α-quartz GeO2 (P3121), N on O's site next to N on O's site, in its lowest form at each charge
functional: DD-r2SCAN
remark: the pair may not be bound; not checked against measurements
relaxation volume ΔV_rel of the -2 charge state, Fermi energy at the valence band edge: 3.0 Å^3
relaxation volume at charge -2, Fermi level at the bottom of the conduction band: -12.1 Å^3
rate of change of the formation energy with equibiaxial tensile strain in (001), charge -2, Fermi level at the top of the valence band: -17 meV/%
formation energy strain slope, uniaxial tension ∥ [100], q = -2, E_F − E_VBM = 0: -6 meV/%

Si–Ge bond oxidation by aqueous H2O2/HF in the Si(OH)3-GeH3 cluster model of SiGe, 3 more explicit waters, c(etchant) = 1 mol/L, etchant preassembled, oxidation in multiple steps
functional: ωB97M-V/SMD//B3LYP-D4
remark: this method missed its lab check; ωB97M-V's barriers for Ge and SiGe are far above those from measured etch rates
gas-phase electronic contribution to the activation free energy at 25 °C: 35.2 kJ/mol
continuum solvation contribution to the Gibbs energy of activation at 25 °C: 10.0 kJ/mol
contribution of the zero-point energy change to the free energy of activation at 25 °C: 0.2 kJ/mol
thermal enthalpy contribution to ΔG‡ at 25 °C: -3.8 kJ/mol
entropic component of the activation free energy (−TΔS, 25 °C): 59.9 kJ/mol

P substituting for W at the coincidence interface of tetragonal WSi2(110) with Ta-terminated WC-type TaN(0001), one solute atom per 0.71 nm², matched at 4:9 surface cells, rotated by 0.2°, TaN strained by 3.1% and 2.3%
functional: DFT-PBEsol
remark: the same calculation in r2SCAN missed its lab check; an idealized interface, with no sites tried inside the TaN; the conductor would break within itself first
Rice-Wang change in work of separation per solute atom, solute on the TaN fracture surface (negative if embrittling): -3.06 eV

gaseous Ge(NH2)(dmamp), name: amido(1-dimethylamino-2-methyl-2-propoxo)germanium
functional: binary-encounter-Bethe (BEB) theory on G0W0 levels//ωB97X-D3(BJ)
remark: not checked against measurements
Maxwellian-averaged ionization rate coefficient at an electron temperature of 2 eV: 1.1e-15 m³/s
Maxwellian-averaged ionization rate coefficient at an electron temperature of 3 eV: 7.1e-15 m³/s
Maxwellian-averaged ionization rate coefficient at an electron temperature of 5 eV: 4.1e-14 m³/s
Maxwellian-averaged ionization rate coefficient at an electron temperature of 10 eV: 2e-13 m³/s

Ir(111)-(2×2)-O (fcc hollow, 1/4 ML), band of the C-H stretch of CH2 bonded to two C (the highest in wavenumber of 3 such; 2 modes per cell) at the reacting site after the step Ru(EtCp)2 → C14H17Ru* + H* (Ru(EtCp)2 dissociates at a C-H bond of an ethyl's CH3), 1.0 nm² supercell
functional: r2SCAN+rVV10
remark: such values missed their lab check in r2SCAN+rVV10; the product may have lower forms
intensity-weighted mean harmonic frequency: 3004 cm^-1
anharmonic vibrational frequency in the Morse approximation: 2838 cm^-1
harmonic wavenumber after deuteration (H → D): 2209 cm^-1

reaction 5 TiCpCl3(g) + 27 SiHCl3(g) → Ti5Si3(s) + 24 SiCl4(g) + 5 CpH(g) + 11 H2(g)
functional: r2SCAN+rVV10//rev-vdW-DF2
remark: this method missed its lab check, putting depositions too far uphill
ΔE_rxn (electronic): 7.51 eV
free energy change of the reaction at 200 °C, 1 bar of each gas: 4.83 eV
free energy change of the reaction at 300 °C, 1 bar of each gas: 4.36 eV
free energy change of the reaction at 400 °C, 1 bar of each gas: 3.90 eV

elementary step SiH3CH3* → CH3* + SiH3* over the Si termination of NiSi2(111) in the presence of preadsorbed nickel (15.6 atoms/nm²), 1.15 nm² surface supercell
functional: harmonic transition-state theory on r2SCAN+rVV10//rev-vdW-DF2
remark: the same calculation in rev-vdW-DF2 missed its lab check on clean surfaces' barriers
log₁₀ of the forward rate constant k_f (s⁻¹) at 200 °C: 4.6
log₁₀ of the forward rate constant k_f (s⁻¹) at 300 °C: 6.0
log₁₀ of the forward rate constant k_f (s⁻¹) at 400 °C: 7.0
300 °C reverse rate constant per site at unit coverages, log10(k/s⁻¹): 7.3
log10 of the reactive sticking coefficient at 300 °C: 0.0

reactant complex of the gas-phase abstraction Rh(Me-amd)(CO)2 + O → Rh(CH3NC(CH3)NCH2)(CO)2 + OH, triplet; Me-amd: N,N'-dimethylacetamidinate
functional: PBE0-D3(BJ)//ωB97X-D3(BJ)
remark: not checked against measurements
enthalpy minus the summed enthalpies of the isolated reactants, all at 298 K: -97.7 kJ/mol

a-InGaZnO (In:Ga:Zn = 3:1:1), O atom (bonded to 2 In and 1 Ga; 3.01 Å from the defect) at an O vacancy (charge 0; the missing O was bonded to 4 In; nearest metals In at 1.8 Å, In at 1.9 Å, In at 2.3 Å, In at 2.8 Å and Zn at 3.8 Å)
functional: HSE06 on r2SCAN geometries
remark: such values missed their lab check; a learned potential made the glass; the structure isn't a minimum in HSE06; includes a lasting rearrangement of the glass
C_Q (e²qQ/h) of ¹⁷O: 5.46 MHz

Ru(0001) (clean), band of the antisymmetric C-H stretch of CH3 bonded to N (the lower in wavenumber of 2 such; 4 modes per cell) at the reacting site after the step Hf(NMe2)4 → Hf(NMe2)3* + NMe2*, 1.0 nm² supercell
functional: DFT-PBEsol
remark: not checked against measurements; the product may have lower forms
integrated IR absorption intensity per cell, polarised along the surface normal: 55 km/mol

clean GaAs(110) surface, surface As atom (bonded to 3 Ga, and to Zr of the adsorbate; 0.2 Å below the adsorbate-free surface's top heavy atom) beside intact adsorbed Zr(NMe2)4, surface coverage 0.74 nm⁻²
functional: r2SCAN ΔSCF on r2SCAN+rVV10 geometries
remark: its lab check passed, but had no case like this; its calibration, in a metal, may not carry over
As 3d5/2 BE (vs. E_vac of the adsorbate-free surface, one-point calibration to experiment): 45.30 eV

the reaction SiH3N(CH3)2* → SiH2N(CH3)2* + H* on Si-terminated C54-TiSi2(111) precovered with 1.7 C6H6 per nm², 1.82 nm² cell
functional: harmonic transition-state theory on RPBE//rev-vdW-DF2
remark: any barrier to entering the layer is left out; may be too fast, as any rise to the separated fragments isn't counted
log10 of the reactive uptake coefficient at 300 °C, excluding site blocking by the layer: -5.6